DFT results

The neutral V_Ru defect (site 1 of 11) in Ru15Rh (Amm2) (48-atom simulation cell) was studied in HISS, where its mean density of states in a window of roughly ±0.4 eV centred on EF equals 0.650 states/eV per atom. Within GGA-PBEsol, the Sn_Cr defect (next to 4 Cr and 4 Ti) in TiCr2Mn (F-43m) (site fraction 1/16) is found to have a mean density of states in a window of roughly ±0.4 eV centred on EF of 0.764 states/eV per atom. Within GGA-PBEsol, the neutral V_Zr defect in YZrSe3 (P-1) (30-atom simulation cell) is found to have a mean density of states in a window of roughly ±0.4 eV centred on EF of 0.298 states/eV per atom. Within revTPSS, Ru2B3 (P63/mmc) is found to have a mean density of states in a window of roughly ±0.4 eV centred on EF of 0.209 states/eV per atom. The Pb_Ag defect (next to 4 Ag, 5 Al and 4 Cu) in Ag3CuAl3 (I4mm) (site fraction 1/15) was studied in r2SCAN+rVV10, where its mean density of states in a window of roughly ±0.4 eV centred on EF equals 0.315 states/eV per atom. Hf2WSi2 (P4/mbm) was studied in OFR2, where its mean density of states in a window of roughly ±0.4 eV centred on EF equals 0.329 states/eV per atom. CoNiAs (P-62m) was studied in HSE, where its mean density of states in a window of roughly ±0.4 eV centred on EF equals 0.391 states/eV per atom. Within LDA, Sn substituting for Bi in NiPtBi2O8 (P2/m) (1 in 4) is found to have a mean density of states in a window of roughly ±0.4 eV centred on EF of 0.424 states/eV per atom, a DOS spin polarization near EF of -7.11 %, a net spin magnetization integrated over the cell of 2.768 μB and a highest spin magnetic moment among all atomic sites of 0.956 μB. The Cl_O defect (4-fold site) in T′-lanthanum cuprate (I4/mmm) (site fraction 1/20) was studied in r²SCAN, where its mean density of states in a window of roughly ±0.4 eV centred on EF equals 0.100 states/eV per atom. A neutral B vacancy (site 2 of 2) in MgTa3B8 (P6/mmm) (48-atom cell) was studied in r2SCAN+SOC, where its mean density of states in a window of roughly ±0.4 eV centred on EF equals 0.226 states/eV per atom. The neutral P_Ga defect in rocksalt gallium phosphide (Fm-3m) (32-atom simulation cell) was studied in r²SCAN, where its mean density of states in a window of roughly ±0.4 eV centred on EF equals 0.407 states/eV per atom. Within GGA-PBEsol, the As_S defect in a sheet of manganese disulfide (site fraction 1/24) (remark: doubtful: the moment doesn't fit the electron count, so bands are partly filled on this k-mesh) is found to have a mean density of states in a window of roughly ±0.4 eV centred on EF of 0.387 states/eV per atom, a DOS spin polarization near EF of -29.31 %, a net spin magnetization integrated over the cell of 31.87 μB and a highest spin magnetic moment among all atomic sites of 2.583 μB. Within r²SCAN, Zn substituting for Co (next to 6 Co and 6 Ni) in Co5Ni3 (I-4m2) (1 in 20) is found to have a mean density of states in a window of roughly ±0.4 eV centred on EF of 0.864 states/eV per atom, a DOS spin polarization near EF of -68.70 %, a net spin magnetization integrated over the cell of 42.71 μB and a highest spin magnetic moment among all atomic sites of 1.985 μB. Within GGA-PBEsol, the neutral Sc_Mg defect (next to 8 Mg and 4 Sc) in Mg5Sc4 (I4/mmm) (27-atom simulation cell) (remark: doubtful: the average over energy may be far from the value at the Fermi level itself, and can even change the other way) is found to have a mean density of states in a window of roughly ±0.4 eV centred on EF of 1.119 states/eV per atom. Within r²SCAN, Ti substituting for Au (next to 9 Au and 3 Sn) in Au5Sn (R32) (1 in 20) is found to have a mean density of states in a window of roughly ±0.4 eV centred on EF of 0.390 states/eV per atom. Within r²SCAN, Gd3CI3 (P21/m) is found to have a mean density of states in a window of roughly ±0.4 eV centred on EF of 0.332 states/eV per atom, a DOS spin polarization near EF of -24.85 % and a highest spin magnetic moment among all atomic sites of 6.875 μB.